According to PBEsol+SOC, TaVMoCu [F-43m] has a near-Fermi-level density of states (DOS, window half-width ≈ 0.2 eV) of 1.111 states/eV per atom, a highest spin magnetic moment among all atomic sites of 0.395 Bohr magnetons and a maximum absolute m_orb over all atomic sites of 0.031 Bohr magnetons.

At the DFT-LDA level, Ag2ZnSnS2Se2 [Fmm2] (remark: without LO-TO splitting) shows a highest Γ-point phonon frequency of 309 cm^-1.

According to TM, CaYNO [P4/mmm] has a formation energy per atom of -2.40 eV/atom.

According to PET-MAD-S 1.6 (machine-learned potential), Ag₄Al₃ [Immm] (-2% equibiaxial strain in (001)) has a mean atomic volume of 16.2 A^3/atom.

At the DD-PBE0 level, In₂AlGaS₆ [P1] (lattice parameters set to In₂AlGaSe₆ values) shows a theoretical smallest direct gap of 3.040 eV.

At the r2SCAN+D3(BJ) level, CaZn₄SeTe₄ [Imm2] shows a formation energy per atom of -0.75 eV/atom.

According to MS2, Cu₄SnPbTe₆ [Cm] has a near-Fermi-level density of states (DOS, window half-width ≈ 0.4 eV) of 0.355 states/eV per atom.

At the MS0 level, BeZnTe₂ [I-42d] shows a formation energy per atom of -0.46 eV/atom.

According to optB88-vdW, Sr₄Sc₄In₃Ga [I4mm] (uniaxially strained by +2% along [110]) has a near-Fermi-level density of states (DOS, window half-width ≈ 0.4 eV) of 0.730 states/eV per atom.

According to GGA-PBEsol, Sr₃Ca₃GeO₈ [C2/m] (-1.5% equibiaxial strain in (001)) has a static εr of 17.6.

At the optB88-vdW level, TaAg₂Cu₃ [P4mm] shows a near-Fermi-level density of states (DOS, window half-width ≈ 0.2 eV) of 0.500 states/eV per atom.

According to r2SCAN+rVV10+SOC, NaCd₂AlS₄ [I-42m] has a conduction-band effective mass of 0.23 m_0.

At the LDA (VWN) level, Ca2PdIn [P4/mmm] shows a near-Fermi-level density of states (DOS, window half-width ≈ 0.2 eV) of 0.502 states/eV per atom and an avg. Fermi velocity vF of 6.391 10⁵ m/s.

At the GGA-PBEsol level, SrS2 [Immm] shows a lowest zone-centre optic mode frequency (negative when imaginary) of 114.7 cm^-1.

At the HSE level, TiNiCu2 [P4/nmm] shows a theoretical energy gap of 0.00 eV.

According to r²SCAN, BeCdSe₂ [Cm] has a minimum distance from Cd to its nearest neighbors of 2.624 Å and a longest center-to-vertex distance in the Cd coordination polyhedron of 2.642 Å.